Formula; Symmetry; System; Theory; Remark; Result
CdN3; P2_1/c; -; vdW-DF-cx; -; directional harmonic mean hole mass ⟨1/m_h*⟩⁻¹ 0.415 m_e
Ca3MgZn2N2As2; Pm; -; r2SCAN; -; "directional harmonic mean hole mass ⟨1/m_h*⟩⁻¹ 0.216 m_e; 50th-percentile optical transition energy 4.198 eV"
SrAl2ZrO6; R32; on the lattice of BaAl2ZrO6; LAK; doubtful; directional harmonic mean hole mass ⟨1/m_h*⟩⁻¹ 1.700 m_e
La2GeBr2; R-3m; on the lattice of La2SnBr2; r²SCAN+D3(BJ); -; directional harmonic mean hole mass ⟨1/m_h*⟩⁻¹ 0.968 m_e